Calculated properties

| Crystal | Symmetry | expt. | Functional | Theoretical density [g cm⁻³] | Energy relative to competing phases [meV per atom] | Cohesive energy E<sub>c</sub> [eV per atom] |
|---|---|---|---|---|---|---|
| K<sub>2</sub>GeTe<sub>4</sub> | P2<sub>1</sub>/c | K2GeTe4 (monoclinic): density = 4.23 g/cm³ (directly measured) | r²SCAN+rVV10 | 4.26 | 5 | 2.92 |
| CeBaI<sub>6</sub> | P-31c | - | r²SCAN+rVV10 | 4.55 | 102 | 3.43 |